First-principles data

* SiHCl3 on Co/Si-terminated CoSi(100) with 7.7 preadsorbed O atoms/nm², 1.17 nm² cell: RPBE//rev-vdW-DF2 (remark: the same calculation in rev-vdW-DF2 missed its lab check on clean surfaces; the surface itself rearranges; the layer rearranges into a lower form than its reference; an adsorbed state may be short-lived; it may split as it lands; a pose with a barely broken bond is lower; the layer has a lower arrangement that the search missed; it binds differently on the clean surface) ΔE_ads relative to the clean surface (positive = weaker adsorption) 0.14 eV